A Zn_Ga center in AlGa₃P₄ in P4̄3m (atomically ordered alloy) was studied in HSE06, where its Zn–P nearest-neighbour bond length for charge -1 equals 2.37 Å and its displacement of Zn from the lattice site in charge state -1 equals 0.00 Å.